Calculated properties

Formula & System & Theory & Remark & Solution energy (taking up wurtzite BeO and giving off wurtzite ZnO) [eV per Be] & Change on doping in the vacuum-level step (face near the dopants minus far face) [eV] \\
\hline
free-standing wurtzite (P6_3mc) ZnO(10-10) slab with 6 cation layers & p(2×1), clean surfaces, 1 Be on Zn sites per 34 Å², dopants one cation layer below the surface & r2SCAN on r2SCAN+rVV10 geometries & not checked against measurements & 0.427 & 0.07 \\